Relaxed structures from a DFT study of these cases:
- B on Si's site with added H near the interface of SiO2 on Si(001) (model 2)
- B on Si's site near the interface of SiO2 on Si(001) (model 2)

They can include metastable forms and reference structures, such as a clean host or a free molecule. Learned potentials proposed many of the starting structures, and made any amorphous part.

A periodic cell (BH6O84Si166, charge +1), relaxed in HSE06:
257
Lattice="12.1738 0 0 0 12.1738 0 0.0833 -0.0539 29.9199" pbc="T T T"
H 12.103 8.161 0.078
Si 9.035 6.928 0.213
Si 7.026 10.738 0.561
Si 4.106 5.257 0.68
O 7.832 7.915 0.691
Si 0.932 0.399 0.842
O 8.596 5.561 0.955
Si 10.047 3 1.115
O 3.918 6.806 1.095
Si 11.137 7.738 1.103
H 3.529 1.224 1.189
Si 4.918 1.752 1.247
Si 0.004 4.087 1.242
O 2.047 11.426 1.179
Si 10.91 11.633 1.286
O 2.995 9.099 1.916
Si 7.315 8.836 1.961
Si 6.157 0.047 2.233
Si 1.131 2.333 2.312
Si 8.734 4.585 2.259
Si 4.747 3.76 2.378
Si 3.553 7.653 2.438
Si 9.927 1.141 2.507
Si 12.042 6.061 2.482
Si 10.993 9.64 2.482
Si 2.519 10.561 2.479
Si 5.595 8.007 3.535
Si 6.74 4.269 3.556
Si 9.034 9.183 3.637
Si 4.363 11.495 3.632
Si 7.935 0.656 3.655
Si 2.963 3.006 3.684
Si 1.794 6.673 3.711
Si 10.273 5.451 3.846
Si 0.637 10.212 3.843
Si 11.653 1.808 3.892
Si 6.138 6.126 4.912
Si 3.687 1.166 4.982
Si 7.315 2.474 5.005
Si 4.948 9.718 5.038
Si 8.498 10.989 5.032
Si 2.396 4.837 5.056
Si 9.644 7.349 5.06
Si 0.055 12.099 5.141
Si 10.976 3.647 5.178
Si 1.23 8.424 5.183
Si 4.298 5.479 6.314
Si 1.907 0.56 6.422
Si 5.496 1.828 6.359
Si 9.116 3.022 6.446
Si 7.865 6.702 6.418
Si 11.507 7.885 6.446
Si 3.112 9.094 6.416
Si 6.716 10.358 6.422
Si 10.341 11.534 6.413
Si 0.625 4.271 6.495
Si 6.108 0.012 7.748
Si 4.895 3.66 7.718
Si 9.743 1.177 7.781
Si 1.264 2.397 7.77
Si 8.514 4.872 7.772
Si 12.151 6.089 7.828
Si 3.694 7.27 7.752
Si 7.291 8.529 7.782
Si 10.944 9.728 7.792
Si 2.496 10.921 7.785
Si 7.926 0.561 9.136
Si 11.599 1.777 9.114
Si 3.084 3.037 9.111
Si 6.703 4.248 9.126
Si 1.846 6.719 9.122
Si 5.479 7.915 9.142
Si 9.118 9.115 9.141
Si 0.626 10.342 9.115
Si 4.311 11.574 9.128
Si 10.327 5.46 9.166
Si 2.463 4.876 10.447
Si 3.689 1.21 10.491
Si 7.315 2.391 10.461
Si 10.97 3.597 10.459
Si 6.121 6.096 10.48
Si 9.74 7.317 10.506
Si 1.23 8.543 10.496
Si 4.886 9.756 10.496
Si 8.527 10.917 10.531
Si 0.032 12.144 10.513
Si 9.151 2.944 11.805
Si 0.63 4.251 11.775
Si 4.293 5.485 11.81
Si 3.042 9.215 11.845
Si 1.878 0.579 11.868
Si 5.516 1.798 11.854
Si 7.928 6.706 11.873
Si 11.565 7.943 11.854
Si 6.686 10.324 11.9
Si 10.374 11.516 11.876
Si 1.28 2.456 13.132
Si 8.567 4.804 13.088
Si 12.153 6.066 13.113
Si 3.653 7.349 13.092
Si 9.734 1.146 13.229
Si 4.939 3.667 13.163
Si 7.35 8.528 13.293
Si 10.99 9.732 13.305
Si 2.439 10.963 13.34
Si 6.062 12.144 13.259
Si 11.64 1.804 14.447
Si 1.808 6.761 14.374
Si 3.125 3.051 14.483
Si 6.805 4.228 14.503
Si 10.342 5.405 14.46
Si 7.886 0.532 14.613
Si 5.388 7.942 14.578
Si 9.166 9.181 14.717
Si 0.601 10.368 14.749
Si 4.28 11.564 14.718
Si 2.659 5.017 15.661
Si 11.089 3.612 15.796
Si 6.555 6.148 15.825
Si 9.54 7.131 15.835
Si 7.425 2.447 15.898
Si 12.173 0.153 16.011
Si 3.682 1.314 15.958
Si 1.177 8.388 15.955
Si 4.888 9.695 16.112
Si 8.52 11.005 16.164
O 7.996 6.689 16.414
Si 4.388 6.378 16.607
Si 0.766 4.49 16.988
Si 10.137 0.292 17.247
Si 5.543 2.042 17.231
Si 9.422 2.624 17.169
Si 11.568 7.272 17.153
Si 3.226 8.402 17.232
Si 1.82 0.89 17.338
Si 6.771 10.017 17.545
O 0.073 5.852 17.59
O 5.239 3.426 18.056
H 2.217 11.923 18.2
O 5.949 0.925 18.33
Si 1.604 2.957 18.544
O 9.181 3.404 18.609
O 11.315 7.977 18.574
O 2.979 8.466 18.843
B 4.329 3.925 18.941
Si 6.019 11.65 19.033
O 3.086 3.391 19.074
O 10.003 10.148 19.078
O 6.233 7.11 19.416
O 8.794 7.904 19.441
Si 7.232 8.404 19.35
Si 10.535 11.641 19.393
Si 10.236 8.635 19.553
O 4.55 11.332 19.633
O 4.679 5.004 19.675
O 0.607 2.989 19.815
O 12.099 11.701 19.85
Si 8.974 3.185 20.204
O 7.078 11.699 20.257
O 7.979 1.941 20.425
Si 5.296 6.266 20.458
Si 2.915 8.274 20.459
H 6.947 9.194 20.567
O 9.67 -0.018 20.66
O 2.357 -0.029 20.809
O 10.399 2.841 20.863
O 4.029 7.178 20.902
O 1.409 7.906 20.903
Si 8.16 0.449 21.015
O 8.298 4.441 20.966
O 10.948 8.671 20.988
Si 3.674 11.208 20.984
Si 11.97 2.765 21.188
O 3.264 9.667 21.171
Si 0.782 12.094 21.183
O 6.176 5.755 21.723
Si 12.18 7.908 21.717
O 0.247 1.327 21.755
O 11.7 6.373 21.792
Si 7.298 4.688 22.233
O 0.11 3.862 22.305
O 0.625 10.982 22.309
O 4.56 11.629 22.252
H 7.964 0.373 22.462
O 6.603 3.29 22.687
Si 11.95 5.293 22.954
O 0.116 8.629 23.168
O 8.13 5.204 23.531
Si 12.203 10.199 23.572
O 4.942 1.525 23.724
Si 4.588 -0.041 23.783
O 1.056 5.803 23.767
O 10.69 10.724 23.805
O 10.698 5.295 23.949
Si 6.081 2.599 24.063
O 3.131 11.877 24.427
Si 9.319 4.791 24.572
O 9.457 3.181 24.706
O 5.702 11.381 24.655
O 8.189 10.607 24.799
O 7.272 1.84 24.867
O 5.551 6.356 24.942
O 0.945 10.482 24.878
O 5.432 3.753 24.968
O 3.179 5.219 24.997
O 6.288 8.865 24.983
Si 9.703 11.089 25.036
O 9.62 0.535 25.201
Si 1.601 5.41 25.218
Si 8.79 1.909 25.443
Si 6.711 10.369 25.381
Si 4.693 5.084 25.456
Si 2.358 10.969 25.51
O 0.92 3.993 25.651
Si 5.988 7.582 25.897
O 3.268 9.702 25.927
O 9.111 5.472 26.028
O 1.26 6.628 26.228
O 10.297 10.205 26.247
O 2.88 2.469 26.508
Si 1.354 2.915 26.786
O 7.304 7.221 26.757
O 0.42 1.569 26.869
O 4.79 7.876 26.937
O 2.116 11.776 26.883
O 8.779 2.212 27.027
O 6.654 10.523 27.009
H 3.587 2.577 27.149
O 4.706 5.104 27.071
Si 8.22 6.002 27.274
Si 3.693 8.981 27.32
O 11.991 8.506 27.517
Si 1.059 7.432 27.618
Si 11.11 9.882 27.592
Si 0.88 0.235 27.698
O 7.266 4.772 27.747
O 11.994 11.208 27.882
O 2.389 8.294 27.975
O 5.384 2.882 28.086
Si 5.729 4.472 28.129
O 1.187 3.687 28.178
O 5.468 0.263 28.303
O 4.41 10.018 28.349
Si 5.815 10.842 28.385
O 9.279 0.156 28.535
Si 8.86 1.718 28.547
O 9.097 6.555 28.527
O 0.875 6.271 28.75
O 9.99 9.791 28.782
Si 5.835 1.652 29.052
O 1.268 0.727 29.194
O 7.428 1.807 29.281
Si 1.289 4.792 29.325
O 9.839 2.65 29.43
O 5.446 5.108 29.577
Si 9.386 11.093 29.61
O 2.839 4.764 29.829

A periodic cell (BH6O84Si166, charge +1), relaxed in HSE06:
257
Lattice="12.1738 0 0 0 12.1738 0 0.0833 -0.0539 29.9199" pbc="T T T"
H 12.104 8.188 0.063
Si 9.021 6.922 0.171
Si 7.018 10.745 0.575
Si 4.116 5.285 0.681
O 7.836 7.916 0.679
Si 0.94 0.403 0.848
O 8.601 5.558 0.929
Si 10.04 3.001 1.103
O 3.995 6.839 1.1
Si 11.133 7.739 1.074
H 3.543 1.238 1.203
Si 4.933 1.766 1.249
Si 12.173 4.078 1.237
O 2.062 11.435 1.183
Si 10.911 11.637 1.279
O 3.026 9.114 1.918
Si 7.332 8.834 1.961
Si 6.167 0.06 2.245
Si 8.744 4.598 2.248
Si 1.143 2.338 2.311
Si 4.765 3.778 2.372
Si 3.587 7.669 2.443
Si 9.938 1.148 2.505
Si 12.055 6.069 2.459
Si 11.003 9.639 2.469
Si 2.536 10.57 2.483
Si 6.758 4.281 3.557
Si 5.621 8.018 3.551
Si 9.053 9.186 3.638
Si 4.378 11.505 3.645
Si 7.954 0.661 3.664
Si 2.982 3.016 3.68
Si 1.815 6.678 3.693
Si 10.291 5.464 3.833
Si 0.65 10.214 3.836
Si 11.667 1.814 3.891
Si 6.166 6.134 4.923
Si 3.709 1.18 4.989
Si 7.34 2.486 5.01
Si 8.526 10.994 5.039
Si 2.421 4.848 5.052
Si 9.672 7.355 5.064
Si 4.98 9.731 5.052
Si 0.077 12.104 5.14
Si 11.001 3.662 5.17
Si 1.258 8.428 5.175
Si 4.323 5.484 6.317
Si 1.928 0.567 6.426
Si 5.522 1.835 6.367
Si 9.148 3.037 6.444
Si 7.898 6.706 6.428
Si 11.542 7.889 6.448
Si 3.139 9.097 6.418
Si 6.751 10.364 6.438
Si 10.373 11.539 6.424
Si 0.653 4.277 6.493
Si 4.926 3.668 7.728
Si 6.143 0.021 7.76
Si 9.783 1.197 7.78
Si 1.293 2.406 7.778
Si 8.551 4.879 7.785
Si 12.189 6.094 7.832
Si 3.727 7.275 7.759
Si 7.335 8.532 7.798
Si 10.989 9.731 7.803
Si 2.528 10.927 7.788
Si 7.969 0.584 9.134
Si 11.633 1.787 9.131
Si 3.116 3.042 9.122
Si 6.737 4.253 9.138
Si 1.885 6.717 9.133
Si 5.516 7.915 9.149
Si 0.673 10.342 9.135
Si 4.342 11.572 9.137
Si 10.373 5.465 9.176
Si 9.171 9.112 9.157
Si 3.727 1.213 10.5
Si 7.349 2.399 10.48
Si 11.007 3.607 10.483
Si 2.505 4.879 10.466
Si 6.163 6.101 10.495
Si 9.801 7.312 10.532
Si 1.286 8.539 10.518
Si 4.926 9.754 10.506
Si 8.584 10.942 10.512
Si 0.079 12.151 10.528
Si 9.181 2.966 11.828
Si 0.675 4.253 11.802
Si 4.338 5.484 11.83
Si 1.927 0.583 11.889
Si 5.546 1.803 11.875
Si 7.976 6.722 11.882
Si 11.635 7.931 11.893
Si 3.102 9.183 11.881
Si 6.752 10.354 11.863
Si 10.424 11.512 11.884
Si 8.582 4.821 13.125
Si 9.78 1.147 13.224
Si 1.337 2.462 13.163
Si 4.979 3.67 13.194
Si 0.067 6.06 13.174
Si 3.757 7.333 13.158
Si 7.417 8.588 13.251
Si 11.049 9.732 13.329
Si 2.487 10.949 13.347
Si 6.099 12.134 13.257
Si 11.686 1.791 14.451
Si 3.175 3.063 14.54
Si 10.376 5.422 14.476
Si 1.926 6.715 14.458
Si 5.567 7.953 14.548
Si 7.928 0.528 14.595
Si 6.815 4.261 14.561
Si 9.213 9.176 14.714
Si 4.328 11.514 14.726
Si 0.665 10.353 14.771
Si 11.094 3.597 15.779
Si 2.712 4.982 15.832
Si 7.448 2.428 15.883
Si 6.503 6.214 15.85
Si 9.53 7.125 15.864
Si 0.047 0.145 16.026
Si 3.718 1.27 15.956
Si 1.226 8.358 15.982
Si 4.928 9.621 16.105
Si 8.566 11.012 16.145
O 7.999 6.677 16.444
Si 0.732 4.46 17.003
Si 9.441 2.601 17.137
Si 4.428 6.188 17.109
Si 10.173 0.289 17.242
Si 5.583 1.969 17.216
Si 11.583 7.26 17.156
Si 3.262 8.337 17.278
Si 1.868 0.886 17.364
Si 6.801 10.057 17.519
O 0.053 5.826 17.608
O 5.259 3.382 18.031
H 2.254 11.932 18.247
O 5.95 0.923 18.391
Si 1.595 2.961 18.561
O 9.206 3.39 18.576
O 11.383 7.975 18.588
B 4.266 4.005 18.665
O 4.552 5.419 18.885
O 2.951 8.598 18.869
O 10.05 10.144 19.042
O 3.089 3.521 19.051
Si 6.031 11.632 19.059
O 6.249 7.228 19.341
Si 7.309 8.489 19.298
O 8.837 7.902 19.384
Si 10.565 11.638 19.388
Si 10.277 8.635 19.528
O 4.568 11.29 19.666
O 0.711 2.979 19.907
O 12.125 11.712 19.857
Si 9.01 3.136 20.159
Si 5.239 6.323 20.204
O 7.086 11.668 20.289
O 8.021 1.89 20.382
Si 2.886 8.302 20.458
H 7.052 9.217 20.557
O 9.691 12.103 20.671
O 10.438 2.797 20.811
O 3.967 7.111 20.788
O 8.3 4.375 20.921
O 1.395 7.94 20.927
O 2.373 12.092 20.86
Si 8.187 0.415 21.017
O 10.931 8.678 20.989
Si 3.703 11.173 21.024
Si 11.99 2.739 21.223
Si 0.791 12.07 21.21
O 5.989 5.458 21.341
O 3.326 9.622 21.25
O 11.703 6.362 21.74
Si 12.153 7.907 21.721
O 0.263 1.303 21.798
Si 7.187 4.577 22.087
O 0.593 10.944 22.315
O 4.596 11.613 22.281
O 12.221 3.846 22.351
H 7.998 0.383 22.467
O 6.525 3.19 22.602
Si 11.847 5.297 22.935
O 12.231 8.607 23.184
O 7.925 5.199 23.404
Si 12.147 10.181 23.582
O 4.84 1.525 23.753
O 10.503 5.333 23.801
O 0.896 5.824 23.816
O 10.636 10.722 23.797
Si 4.545 12.121 23.81
Si 6 2.591 24.03
O 3.074 11.823 24.398
Si 9.14 4.824 24.457
O 9.315 3.217 24.623
O 5.658 11.418 24.724
O 8.139 10.599 24.815
O 7.177 1.858 24.876
O 5.369 3.81 24.854
O 3.089 5.232 24.947
O 5.451 6.398 24.922
O 0.88 10.468 24.893
O 6.199 8.891 25
Si 9.65 11.11 25.024
O 9.542 0.562 25.137
Si 1.519 5.43 25.232
Si 8.715 1.935 25.407
Si 4.607 5.104 25.406
Si 6.664 10.378 25.416
Si 2.299 10.957 25.512
O 0.841 4.02 25.689
O 8.961 5.518 25.911
Si 5.895 7.602 25.904
O 3.199 9.697 25.959
O 1.237 6.662 26.24
O 10.265 10.262 26.249
O 2.837 2.481 26.409
Si 1.331 2.926 26.785
O 7.209 7.238 26.763
O 0.381 1.595 26.902
O 2.075 11.806 26.861
O 8.78 2.232 26.99
O 4.634 5.075 27.02
O 4.705 7.867 26.958
O 6.631 10.509 27.043
H 3.547 2.51 27.056
Si 8.138 6.008 27.226
Si 3.63 8.988 27.356
O 11.939 8.52 27.507
Si 1.007 7.447 27.635
Si 11.074 9.906 27.59
Si 0.853 0.25 27.708
O 7.2 4.759 27.68
O 11.974 11.218 27.895
O 2.325 8.314 28.026
O 5.327 2.865 28.054
Si 5.667 4.457 28.081
O 1.277 3.685 28.191
O 5.438 0.256 28.314
O 4.374 10.02 28.37
Si 5.785 10.837 28.414
O 9.259 0.176 28.524
Si 8.844 1.74 28.518
O 9.039 6.534 28.479
O 0.813 6.26 28.739
O 9.953 9.809 28.775
Si 5.81 1.658 29.038
O 1.272 0.727 29.197
O 7.403 1.839 29.228
Si 1.278 4.802 29.334
O 9.819 2.665 29.415
O 5.407 5.105 29.525
Si 9.366 11.118 29.608
O 2.808 4.844 29.883

A periodic cell (BH6O84Si166, net moment 1 μB), relaxed in HSE06:
257
Lattice="12.1738 0 0 0 12.1738 0 0.0833 -0.0539 29.9199" pbc="T T T"
H 12.103 8.174 0.072
Si 9.042 6.94 0.216
Si 7.027 10.747 0.562
Si 4.109 5.265 0.683
O 7.837 7.924 0.692
Si 0.936 0.409 0.84
O 8.601 5.569 0.948
Si 10.049 3.011 1.113
O 3.916 6.815 1.092
Si 11.143 7.752 1.103
H 3.532 1.235 1.181
Si 4.921 1.761 1.249
Si 0.007 4.099 1.243
O 2.051 11.436 1.176
Si 10.913 11.643 1.286
O 2.998 9.11 1.91
Si 7.318 8.845 1.964
Si 6.158 0.055 2.236
Si 1.134 2.343 2.309
Si 8.738 4.598 2.258
Si 4.749 3.769 2.38
Si 3.555 7.664 2.437
Si 9.928 1.153 2.504
Si 12.049 6.076 2.479
Si 10.997 9.651 2.484
Si 2.522 10.57 2.478
Si 5.596 8.018 3.535
Si 6.743 4.283 3.555
Si 9.037 9.196 3.639
Si 4.363 11.505 3.635
Si 7.938 0.668 3.656
Si 2.964 3.016 3.685
Si 1.799 6.686 3.711
Si 10.277 5.47 3.841
Si 0.641 10.225 3.843
Si 11.655 1.822 3.889
Si 6.14 6.139 4.913
Si 3.687 1.178 4.984
Si 7.317 2.488 5.005
Si 4.95 9.729 5.041
Si 8.502 11.003 5.034
Si 2.4 4.849 5.056
Si 9.647 7.363 5.061
Si 0.057 12.114 5.139
Si 10.982 3.667 5.17
Si 1.233 8.436 5.182
Si 4.299 5.492 6.316
Si 1.905 0.575 6.424
Si 5.495 1.843 6.36
Si 9.122 3.047 6.435
Si 7.867 6.717 6.419
Si 11.512 7.898 6.445
Si 3.113 9.106 6.419
Si 6.717 10.373 6.423
Si 10.347 11.549 6.415
Si 0.628 4.284 6.493
Si 6.107 0.028 7.748
Si 4.895 3.675 7.722
Si 9.752 1.207 7.766
Si 1.264 2.412 7.774
Si 8.515 4.887 7.772
Si 12.156 6.101 7.826
Si 3.695 7.283 7.756
Si 7.294 8.544 7.783
Si 10.952 9.74 7.792
Si 2.493 10.935 7.784
Si 7.935 0.602 9.112
Si 11.599 1.794 9.118
Si 3.082 3.053 9.117
Si 6.702 4.267 9.129
Si 1.848 6.729 9.127
Si 5.481 7.931 9.143
Si 9.125 9.132 9.136
Si 0.632 10.35 9.125
Si 4.305 11.586 9.128
Si 10.333 5.474 9.161
Si 0.032 -0.017 10.516
Si 3.684 1.222 10.493
Si 7.308 2.409 10.463
Si 10.963 3.613 10.465
Si 2.462 4.889 10.458
Si 6.12 6.114 10.485
Si 9.746 7.328 10.5
Si 1.242 8.551 10.509
Si 4.886 9.772 10.497
Si 8.543 10.967 10.489
Si 9.136 2.972 11.812
Si 0.622 4.265 11.784
Si 4.291 5.502 11.819
Si 6.716 10.39 11.838
Si 1.875 0.587 11.873
Si 5.505 1.816 11.858
Si 7.933 6.741 11.864
Si 11.567 7.951 11.858
Si 3.059 9.2 11.869
Si 10.371 11.531 11.874
Si 1.27 2.463 13.138
Si 8.535 4.83 13.098
Si 12.156 6.081 13.13
Si 3.703 7.352 13.145
Si 6.056 -0.018 13.25
Si 9.718 1.16 13.225
Si 4.928 3.679 13.17
Si 7.374 8.623 13.212
Si 10.995 9.746 13.308
Si 2.444 10.964 13.34
Si 11.621 1.812 14.446
Si 1.828 6.746 14.395
Si 3.109 3.063 14.492
Si 6.767 4.278 14.524
Si 10.317 5.421 14.463
Si 5.529 7.994 14.503
Si 7.868 0.548 14.615
Si 9.16 9.186 14.691
Si 0.608 10.367 14.749
Si 4.286 11.54 14.72
Si 2.605 4.994 15.713
Si 11.032 3.607 15.796
Si 6.424 6.239 15.774
Si 9.455 7.127 15.838
Si 3.671 1.302 15.941
Si 7.384 2.47 15.89
Si 12.162 0.156 16.005
Si 1.158 8.376 15.954
Si 4.875 9.632 16.082
Si 8.5 10.997 16.147
O 7.923 6.678 16.407
Si 4.285 6.193 16.864
Si 0.693 4.482 16.977
Si 11.514 7.278 17.124
Si 10.116 0.284 17.232
Si 5.517 2.028 17.229
Si 9.376 2.612 17.167
Si 3.218 8.303 17.213
Si 1.81 0.911 17.329
Si 6.747 9.985 17.523
O 12.179 5.854 17.576
O 5.198 3.377 18.098
H 2.196 11.951 18.204
O 5.959 0.891 18.297
Si 1.568 2.985 18.535
O 11.292 8.004 18.546
O 9.161 3.376 18.625
O 2.974 8.532 18.826
B 4.313 3.905 18.993
Si 6.02 11.622 19.013
O 3.029 3.466 19.088
O 9.962 10.15 19.11
Si 7.21 8.364 19.323
O 6.236 7.047 19.405
O 8.779 7.889 19.442
Si 10.517 11.643 19.382
Si 10.216 8.63 19.544
O 4.551 11.332 19.634
O 0.577 2.967 19.818
O 4.766 4.856 19.849
O 12.083 11.69 19.842
Si 8.953 3.182 20.22
O 7.082 11.687 20.238
Si 2.922 8.273 20.425
O 7.949 1.948 20.468
Si 5.307 6.23 20.476
H 6.9 9.152 20.537
O 9.668 0.012 20.651
O 2.349 12.12 20.807
O 10.376 2.846 20.894
O 4.015 7.146 20.85
O 1.414 7.912 20.887
Si 8.148 0.441 21.009
O 8.286 4.45 20.975
O 10.939 8.643 20.978
Si 3.674 11.192 20.977
Si 11.952 2.75 21.192
O 3.29 9.646 21.183
Si 0.771 12.081 21.169
Si 12.185 7.897 21.695
O 0.232 1.309 21.755
O 6.205 5.825 21.777
O 11.723 6.356 21.783
Si 7.302 4.718 22.247
O 4.552 11.636 22.248
O 0.11 3.84 22.317
O 0.616 10.968 22.297
H 7.951 0.333 22.456
O 6.592 3.327 22.706
Si 11.966 5.28 22.948
O 0.113 8.614 23.154
O 8.152 5.21 23.546
Si 12.203 10.182 23.559
O 4.95 1.53 23.727
Si 4.587 -0.034 23.775
O 1.076 5.788 23.76
O 10.692 10.712 23.808
O 10.722 5.3 23.959
Si 6.085 2.609 24.068
O 3.132 11.886 24.429
Si 9.342 4.795 24.578
O 9.479 3.184 24.716
O 5.7 11.383 24.65
O 8.19 10.614 24.8
O 7.285 1.849 24.861
O 5.56 6.354 24.949
O 0.951 10.467 24.864
O 5.433 3.744 24.999
O 3.186 5.22 25.016
O 6.294 8.868 24.983
Si 9.707 11.089 25.033
O 9.628 0.536 25.199
Si 1.607 5.408 25.218
Si 8.801 1.912 25.44
Si 6.711 10.375 25.377
Si 4.702 5.085 25.469
Si 2.359 10.966 25.498
O 0.93 3.991 25.657
Si 5.997 7.586 25.897
O 3.277 9.705 25.918
O 9.131 5.473 26.039
O 1.255 6.63 26.222
O 10.294 10.207 26.25
O 2.882 2.456 26.536
Si 1.357 2.915 26.795
O 7.316 7.225 26.753
O 0.422 1.57 26.868
O 4.801 7.885 26.938
O 2.109 11.766 26.874
O 8.783 2.211 27.025
O 6.652 10.531 27.005
O 4.716 5.118 27.085
H 3.595 2.607 27.162
Si 8.234 6.009 27.276
Si 3.699 8.988 27.313
O 11.993 8.511 27.515
Si 1.061 7.436 27.612
Si 11.109 9.885 27.594
Si 0.883 0.234 27.695
O 7.278 4.782 27.755
O 11.992 11.212 27.884
O 2.393 8.298 27.963
O 5.394 2.893 28.091
Si 5.741 4.483 28.14
O 1.18 3.69 28.184
O 5.471 0.272 28.302
O 4.41 10.027 28.344
Si 5.817 10.851 28.384
O 9.284 0.16 28.535
Si 8.865 1.722 28.547
O 9.106 6.57 28.528
O 0.882 6.278 28.747
O 9.99 9.795 28.784
Si 5.84 1.659 29.056
O 1.274 0.728 29.189
O 7.434 1.811 29.281
Si 1.293 4.8 29.328
O 9.843 2.659 29.426
O 5.456 5.118 29.587
Si 9.389 11.1 29.614
O 2.848 4.771 29.819
